| Formula | Symmetry | Case | measured | Method | Computed energy band gap [eV] |
|---|---|---|---|---|---|
| Pd2Se3 | Pmmn | - | - | r²SCAN+rVV10 | 0.00 |
| Cs2Pt(IO3)6 | No. 148 | - | - | HSE06 hybrid DFT | 4.04 |
| SrWO4 (strontium tungstate) | No. 14 | - | - | HSE06 hybrid DFT | 5.38 |
| ZrP2Se6 | No. 146 | - | - | HSE06 hybrid DFT | 2.27 |
| ScMg5 | No. 65 | - | - | r2SCAN meta-GGA | 0.00 |
| ScZr2N3 | No. 71 | - | - | HSE06 hybrid DFT | 0.00 |
| Ga(NH3)3F3 | No. 14 | - | - | HSE06 hybrid DFT | 7.02 |
| PdZr15O32 | No. 1 | - | - | r2SCAN meta-GGA | 2.23 |
| VSb7As24Te48 | No. 8 | - | - | HSE06 hybrid DFT | 0.51 |
| In12RuV3O28 | No. 44 | - | - | HSE06 hybrid DFT | 2.36 |
| ReTe2 (rhenium ditelluride) | No. 2 | - | - | G0W0 with spin-orbit coupling | 0.96 |
| La2Te2S | No. 62 | - | - | r²SCAN+rVV10 | 0.77 |
| SrGa2O4 (strontium gallate) | No. 182 | - | SrGa2O4 (phase not stated): optical gap 4.7 eV (optical absorption) | HSE06 hybrid DFT | 4.40 |
| SrIn2P2 | No. 194 | - | - | HSE06 hybrid DFT | 1.02 |
| Ca3As4 | No. 43 | - | - | HSE06 hybrid DFT | 0.98 |
| CuCd2GaSeS3 | No. 8 | - | - | r2SCAN meta-GGA | 0.88 |
| Sc5ZrCu4 | No. 99 | - | - | r2SCAN meta-GGA | 0.00 |
| AgBiO2 | P21/m | - | - | DD-r²SCANH with spin-orbit coupling | 2.55 |
| LuFe6Sn6 | P6/mmm | - | - | r2SCAN meta-GGA | 0.00 |
| Sr2TaVO6 | No. 87 | - | - | r2SCAN meta-GGA | 0.07 |
| C4O2S4 | P21/c | - | - | DD-RSH-CAM | 4.70 |
| CdBeS2 | No. 122 | - | - | HSE06 hybrid DFT | 3.56 |
| Cu10Cd3Zn2Sn5S20 | No. 5 | - | - | HSE06 hybrid DFT | 1.13 |
| Bi4As2S3 | No. 164 | - | - | HSE06+D3 | 0.89 |
| RbCu3S2 | No. 12 | - | - | HSEsol | 1.52 |
| body-centered cubic silver | - | no spin | Ag (Fm-3m): band gap 0 eV (a metal, no gap) | r2SCAN meta-GGA | 0.00 |
| Ca2NiTeO6 | No. 14 | - | - | r²SCAN+U+rVV10 | 3.29 |
| MnSn2O6 | No. 60 | - | - | HSE06 hybrid DFT | 3.36 |
| Li2Cr2O7 | C2/c | - | - | DD-r²SCANH | 5.28 |
| NaTi2SbO6 | P4mm | - | - | G0W0 with spin-orbit coupling | 3.89 |
| Si19Te8 | No. 161 | - | - | G0W0 with spin-orbit coupling | 1.32 |
| BaTe3 (barium tritelluride) | No. 113 | - | - | HSE06 hybrid DFT | 1.52 |